First-principles data

At the HSE level, rhombohedral Hf$_{5}$C$_{4}$O (space group R-3m, no. 166) shows a cell volume per atom of 12.4 Å^3/atom.
At the vdW-DF2 level, monoclinic LaV$_{2}$O$_{6}$ (space group C2/m, no. 12) ((010)-plane biaxial strain: +3%) shows a cell volume per atom of 17.0 Å^3/atom.